{"formula": "half-Heusler MgCuSb", "sg": "F-43m", "case": "temperature: 800, phases: crystal", "xc": "r2SCAN", "crystal volume V at T = 800 K from ab initio MD [Å^3/atom]": 20.64}